We ran PBEsol+DMFT on MnIr2Sn (space group Fm-3m) and found that its maximum long-time d-shell magnetic moment in the paramagnetic phase is 3.896 μ_B and its max. instantaneous d moment is 4.000 μ_B.
We ran PBEsol+DMFT on Cd3MnS3Se (space group Amm2) and found that its maximum long-time d-shell magnetic moment in the paramagnetic phase is 4.788 μ_B and its max. instantaneous d moment is 4.811 μ_B.
We ran PBEsol+DMFT on ScTiPbN (space group P-3m1) and found that its maximum long-time d-shell magnetic moment in the paramagnetic phase is 0.145 μ_B, its max. instantaneous d moment is 1.572 μ_B and its quasiparticle mass renormalization is 1.135.
When SrFeRuO6 (space group P-31m) is calculated with PBEsol+DMFT, the maximum long-time d-shell magnetic moment in the paramagnetic phase is 2.920 μ_B and the max. instantaneous d moment is 3.179 μ_B.
We ran PBEsol+DMFT on Ta5Cr4 (space group I4/mmm) and found that its maximum long-time d-shell magnetic moment in the paramagnetic phase is 0.183 μ_B, its max. instantaneous d moment is 1.912 μ_B and its quasiparticle mass renormalization is 1.164.
When NbZr2C2 (space group Immm) is calculated with PBEsol+DMFT, the maximum long-time d-shell magnetic moment in the paramagnetic phase is 0.113 μ_B, the max. instantaneous d moment is 1.685 μ_B and the quasiparticle mass renormalization is 1.048.
When Ti2WMn3 (space group P4/mmm) is calculated with PBEsol+DMFT, the maximum long-time d-shell magnetic moment in the paramagnetic phase is 0.482 μ_B, the max. instantaneous d moment is 1.966 μ_B and the quasiparticle mass renormalization is 1.404.
When Fe3CoPtNi7 (space group Pmm2) is calculated with PBEsol+DMFT, the maximum long-time d-shell magnetic moment in the paramagnetic phase is 2.598 μ_B and the max. instantaneous d moment is 2.799 μ_B.
We ran PBEsol+DMFT on PdO2F (space group C2221) (on the lattice of NiO2F) and found that its maximum long-time d-shell magnetic moment in the paramagnetic phase is 0.535 μ_B, its max. instantaneous d moment is 1.230 μ_B and its quasiparticle mass renormalization is 2.532.
We ran PBEsol+DMFT on Sc7Fe2Te2 (space group Imm2) and found that its maximum long-time d-shell magnetic moment in the paramagnetic phase is 0.281 μ_B, its max. instantaneous d moment is 1.788 μ_B and its quasiparticle mass renormalization is 1.108.
We ran PBEsol+DMFT on CoNiAgAl3 (space group P4mm) and found that its maximum long-time d-shell magnetic moment in the paramagnetic phase is 0.284 μ_B, its max. instantaneous d moment is 1.317 μ_B and its quasiparticle mass renormalization is 1.445.
When FeIr3 (space group Pm-3m) (+0.75% biaxial strain in the (111) plane) is calculated with PBEsol+DMFT, the maximum long-time d-shell magnetic moment in the paramagnetic phase is 0.899 μ_B, the max. instantaneous d moment is 2.078 μ_B and the quasiparticle mass renormalization is 1.452.